First-principles data

crystal	case	theory	shortest bond from adsorbate H to surface Ir [Å]
H* on Si-terminated IrSi(011) (b < a < c) pre-covered with 5.1 F nm⁻²	slab cell with a surface area of 1.57 nm²	rev-vdW-DF2	1.60